Calculations on a neutral Ti interstitial in TiSiC2 (R3m) (28-atom cell, from the pure elements) with rev-vdW-DF2 (remark: doubtful: it includes the strain energy of another functional's geometry) yield a formation enthalpy of 2.02 eV.